Simulation summary

r²SCAN on HSE06 geometries gives a complex of an Y substitutional on Al and a Zn substitutional on Al in aluminium nitride (AlN) (charge +1, spin 1, about C1 symmetry, nucleus: Al with 4 N at 1.85 to 1.88 Å, 1.87 Å from the atom with the most spin) (remark: the isotropic part lacks core polarization) an isotropic component of the aluminum-27 hyperfine interaction of -11.3 MHz and a ²⁷Al dipolar hyperfine coupling b (A$_∥$ = a$_{iso}$ + 2b) of 0.28 MHz.